| Formula | System | Functional | Remark | Quadrupolar coupling C_Q(²H) [MHz] | EFG tensor asymmetry |
|---|---|---|---|---|---|
| non-crystalline InGaZnO$_4$ formed by cooling at 270 kelvin per picosecond | H atom (neighbours Zn at 1.59 Å (which has 3 O), In at 1.83 Å (5 O); nearest O at 2.53 and 2.58 Å) at interstitial H (charge -1; as H on metal; nearest metals Zn at 1.6 Å, In at 1.8 Å, Zn at 3.0 Å, Ga at 3.2 Å and In at 3.3 Å) | LAK on r²SCAN geometries | such values missed their lab check, which had only other elements; a learned potential made the glass; usually not the lowest form at this charge; includes a lasting rearrangement of the glass | 0.094 | 0.14 |